{"compound": "Ti2Si3C5", "space_group": "P3m1", "system": "+2.4% uniaxial strain along [1-100], other dimensions held", "method": "DFT-LDA", "effective mass of electrons [m0]": 0.86}
{"compound": "KLaHfZrO₆", "space_group": "F-43m", "method": "WC", "effective mass of electrons [m0]": 2.27}